Simulation summary

| Compound | Case | Theory | Remark | Result |
|---|---|---|---|---|
| pristine W(110) | reaction Hf(NMe2)4 → Hf(NMe2)3* + NMe2* (Hf(NMe2)4 = tetrakis(dimethylamido)hafnium) at a full inhibitor layer of acetone (bound by acetone → C3H5O* + ½ H2; 4.7 per nm²), less one molecule per cell,, 1.48 nm² surface unit cell, gas-phase pressure of 10 Pa | transition-state theory on rev-vdW-DF2//r2SCAN+rVV10 | not checked against measurements; from a constrained structure, not a true saddle; with estimated vibrations | log10 of the rate constant of the reaction from the adsorbed state in s⁻¹ (250 °C) -1.9 |
| amorphous SiO$_2$ film surface with an areal OH density of 4.1/nm² | reaction O-H* + Ru(tmm)(CO)3 → O-Ru(CO)3(tmm·H)* (Ru(tmm)(CO)3 = tricarbonyl(trimethylenemethane)ruthenium) at a full inhibitor layer of phenylphosphonic acid (bound by PhPO3H2 + OH* → PC6H6O3* + H2O; 3.4 per nm²), less one molecule per cell,, 1.45 nm² surface unit cell, gas-phase pressure of 10 Pa | transition-state theory on optB88-vdW//r2SCAN+rVV10 | not checked against measurements; one patch of a glass that a learned potential made; the slab has a lower form; with estimated vibrations | log10 of the rate constant of the reaction from the adsorbed state in s⁻¹ (250 °C) -2.1 |
| amorphous MoO$_3$ surface bearing 4.1 OH groups per square nanometer, a model of the native oxide on Mo metal | reaction Ru(tmm)(CO)3 → Ru(tmm)(CO)2* + CO (Ru(tmm)(CO)3 = tricarbonyl(trimethylenemethane)ruthenium) at a full inhibitor layer of acetic acid (bound by AcOH + OH* → C2H3O2* + H2O; 4.1 per nm²), less one molecule per cell,, 1.46 nm² surface unit cell, gas-phase pressure of 10 Pa | transition-state theory on HSE06-D3(BJ)//r2SCAN+rVV10 | not checked against measurements; a structure isn't fully relaxed; from a constrained structure, not a true saddle; one patch of a glass that a learned potential made; the reference layer relaxed to a lower form; with estimated vibrations | log10 of the rate constant of the reaction from the adsorbed state in s⁻¹ (250 °C) -3.2 |
| bare Ru(0001) | reaction [C6H5O]* + Ru(tmm)(CO)3 → [C6H5O]Ru(tmm)(CO)2* + CO (Ru(tmm)(CO)3 = tricarbonyl(trimethylenemethane)ruthenium) at a full inhibitor layer of phenol (bound by phenol → C6H5O* + ½ H2; 2.5 per nm²), 1.57 nm² cell, gas at 10 Pa | transition-state theory on optB88-vdW//r2SCAN+rVV10 | not checked against measurements; with estimated vibrations | log10 of the rate constant of the reaction from the adsorbed state in s⁻¹ (250 °C) -3.3 |
| disordered RuO2 layer on Ru(0001), with 3.8 OH per nm² (a model of ruthenium's native oxide) | reaction O-[C4H12NSi]* + Hf(NMe2)4 → O-Hf(NMe2)3* + [C4H12NSi]NMe2 (Hf(NMe2)4 = tetrakis(dimethylamido)hafnium) at a full inhibitor layer of bis(dimethylamino)dimethylsilane (bound by SiMe2(NMe2)2 + H* → SiC4H12N* + C2H7N; 1.9 per nm²), 1.57 nm² cell, gas at 10 Pa | transition-state theory on optB88-vdW//r2SCAN+rVV10 | not checked against measurements; from a constrained structure, not a true saddle; its electronic state is in doubt; one patch of a glass that a learned potential made; with estimated vibrations | log10 of the rate constant of the reaction from the adsorbed state in s⁻¹ (250 °C) 0.2 |
| bare Cu(111) | reaction Ru(tmm)(CO)3 → Ru(tmm)(CO)2* + CO* (Ru(tmm)(CO)3 = tricarbonyl(trimethylenemethane)ruthenium) at a full inhibitor layer of acetylacetone (enol) (bound by Hacac → C5H7O2* + ½ H2; 2.7 per nm²), 1.48 nm² cell, gas at 10 Pa | transition-state theory on optB88-vdW//r2SCAN+rVV10 | not checked against measurements; from a constrained structure, not a true saddle; the inhibitors move aside, over an unknown barrier; the top may be a constrained point on the way into the layer; with estimated vibrations | log10 of the rate constant of the reaction from the adsorbed state in s⁻¹ (250 °C) 2.1; log10 of the reverse rate constant in s⁻¹ (250 °C) 1.9; log10 of the forward rate per site in s⁻¹, ignoring the reverse reaction (250 °C) -7.5 |
| clean TiN(100) | reaction [C2H6N]* + RuCpEt(CO)2 → [C2H6N]Ru(C5H5)Et(CO)* + CO (RuCpEt(CO)2 = dicarbonyl(cyclopentadienyl)(ethyl)ruthenium) at a full inhibitor layer of bis(dimethylamino)dimethylsilane (bound by SiMe2(NMe2)2 → SiC4H12N* + C2H6N*; 1.1 per nm²), 1.78 nm² surface unit cell, gas-phase pressure of 10 Pa | transition-state theory on rev-vdW-DF2//r2SCAN+rVV10 | not checked against measurements; an unconfirmed saddle; its electronic state is in doubt; with estimated vibrations | log10 of the rate constant of the reaction from the adsorbed state in s⁻¹ (250 °C) -11.8 |
| hydroxylated monoclinic ZrO2(-111), with 4.5 bridging OH per nm², carrying the product of Ru(chd)(CO)3 → Ru(chd)(CO)2* + CO | reaction Ru(chd)(CO)2* + H2 → Ru(chd)(CO)(H2)* + CO, 1.33 nm² surface unit cell, gas-phase pressure of 10 Pa | transition-state theory on optB88-vdW//r2SCAN+rVV10 | not checked against measurements | log10 of the rate constant of the reaction from the adsorbed state in s⁻¹ (250 °C) -0.7 |